First-principles data

MACE-MPA-0 (machine-learned potential) run on Co3PtNi3 (P63/m) finished: elastic constant C44 = 74.88 GPa, Poisson's ratio (Hill average) = 0.314, longitudinal speed of sound in a polycrystal = 5.555 km/s, transverse speed of sound in a polycrystal = 2.891 km/s, elastic Debye temperature = 423.7 K
MACE-MPA-0 (machine-learned potential) run on Co₄NiAl₅ (P4/mmm) finished: elastic constant C44 = 132.7 GPa, Poisson's ratio (Hill average) = 0.261, longitudinal speed of sound in a polycrystal = 7.288 km/s, transverse speed of sound in a polycrystal = 4.144 km/s, elastic Debye temperature = 604.8 K
MACE-MPA-0 (machine-learned potential) run on Pt₄Cu₅ (I4/mmm) finished: elastic constant C44 = 80.66 GPa, highest zone-centre vibration of the computed cell = 189.0 cm⁻¹, Poisson's ratio (Hill average) = 0.362, longitudinal speed of sound in a polycrystal = 4.084 km/s, transverse speed of sound in a polycrystal = 1.897 km/s, elastic Debye temperature = 265.4 K
PET-MAD-S 1.6 (machine-learned potential) run on Ti₂PtGe₂ (P4/mbm) finished: elastic constant C44 = 81.08 GPa, highest zone-centre vibration of the computed cell = 302.8 cm⁻¹, Poisson's ratio (Hill average) = 0.294, longitudinal speed of sound in a polycrystal = 5.027 km/s, transverse speed of sound in a polycrystal = 2.716 km/s, elastic Debye temperature = 359.2 K
PET-OMat-S (machine-learned potential) run on Ni₂CuAl₄ (R3m) finished: elastic constant C44 = 47.06 GPa, Poisson's ratio (Hill average) = 0.332, longitudinal speed of sound in a polycrystal = 5.928 km/s, transverse speed of sound in a polycrystal = 2.973 km/s, elastic Debye temperature = 416.4 K
PET-OMat-S (machine-learned potential) run on TiVMo2N4 (P-6m2) finished: elastic constant C44 = 238.3 GPa, Poisson's ratio (Hill average) = 0.216, longitudinal speed of sound in a polycrystal = 9.190 km/s, transverse speed of sound in a polycrystal = 5.532 km/s, elastic Debye temperature = 857.3 K
SevenNet-0 (machine-learned potential) run on Y5P4S (I4/m) finished: elastic constant C44 = 33.17 GPa, Poisson's ratio (Hill average) = 0.283, longitudinal speed of sound in a polycrystal = 5.828 km/s, transverse speed of sound in a polycrystal = 3.207 km/s, elastic Debye temperature = 376.5 K
EAM (force field) run on Ta2Pd (P4/nmm) finished: elastic constant C44 = 82.32 GPa, Poisson's ratio (Hill average) = 0.360, longitudinal speed of sound in a polycrystal = 4.085 km/s, transverse speed of sound in a polycrystal = 1.910 km/s, elastic Debye temperature = 246.9 K
PET-OMat-S (machine-learned potential) run on Na₂CrO₄ (I4̄2m) finished: elastic constant C44 = 7.97 GPa, Poisson's ratio (Hill average) = 0.379, longitudinal speed of sound in a polycrystal = 4.124 km/s, transverse speed of sound in a polycrystal = 1.820 km/s, elastic Debye temperature = 232.7 K
PET-OMat-S (machine-learned potential) run on Pt₅Al (P6̄2m) finished: elastic constant C44 = 10.62 GPa, Poisson's ratio (Hill average) = 0.458, longitudinal speed of sound in a polycrystal = 3.701 km/s, transverse speed of sound in a polycrystal = 1.026 km/s, elastic Debye temperature = 140.1 K
MACE-MPA-0 (machine-learned potential) run on MgCd₄ZnTe₆ (P3m1) finished: elastic constant C44 = 10.59 GPa, Poisson's ratio (Hill average) = 0.339
SevenNet-l3i5 (machine-learned potential) run on ZrTiAg (P4/nmm) finished: elastic constant C44 = 41.15 GPa, Poisson's ratio (Hill average) = 0.379, longitudinal speed of sound in a polycrystal = 4.674 km/s, transverse speed of sound in a polycrystal = 2.066 km/s, elastic Debye temperature = 258.8 K
SevenNet-l3i5 (machine-learned potential) run on BaAgSn (P4/nmm) finished: elastic constant C44 = 8.86 GPa, Poisson's ratio (Hill average) = 0.338, longitudinal speed of sound in a polycrystal = 2.647 km/s, transverse speed of sound in a polycrystal = 1.309 km/s, elastic Debye temperature = 137.2 K
SevenNet-0 (machine-learned potential) run on Ir3Cu (P4/mmm) finished: elastic constant C44 = 68.75 GPa, Poisson's ratio (Hill average) = 0.410
MACE-MPA-0 (machine-learned potential) run on Sr₃SiN₃ (R3̄) finished: elastic constant C44 = 37.63 GPa, highest zone-centre vibration of the computed cell = 663.8 cm⁻¹, Poisson's ratio (Hill average) = 0.223, longitudinal speed of sound in a polycrystal = 5.081 km/s, transverse speed of sound in a polycrystal = 3.033 km/s, elastic Debye temperature = 379.1 K
PET-OMAD-S (machine-learned potential) run on Y₈PtP₃Te₄ (R3̄m) finished: elastic constant C44 = 56.70 GPa, Poisson's ratio (Hill average) = 0.264